We ran RPBE//r2SCAN+rVV10 on the reaction O-AlMe(OiPr)* + H2O2 → O-Al(OMe)(OiPr)* + H2O (oxidant's insertion; following O-H* + AlMe2(OiPr) → O-AlMe(OiPr)* + CH4; the grafted Al is bonded to one O and one OH of the surface) on α-cristobalite SiO2(101) surface with 4.9 single silanol groups/nm² (simulation cell of area 1.63 nm²) (remark: not checked against measurements) and found that its activation energy from the adsorbed state is 1.22 eV, its ΔE‡ relative to separated reactants is 0.85 eV and its reverse barrier from an intermediate is 4.54 eV.